First-principles data

RPBE predicts that Ni diffusion along the Σ5 (001) twist grain boundary in fcc Cu (remark: the same calculation in r2SCAN missed its lab check; may depend on the cell's width) has a migration barrier of the Ni interstitial or interstitialcy (along [310]) of 0.27 eV and a migration barrier of the Ni interstitial or interstitialcy (along [-130]) of 0.27 eV.